Computed values

[HSE06 hybrid DFT] orthorhombic RePd2 (Cmcm): density of states within about 0.2 eV of the Fermi energy = 0.464 states/eV per atom
[DD-RSH-CAM] rhombohedral GaAlN2 (R3m): calculated band gap = 4.59 eV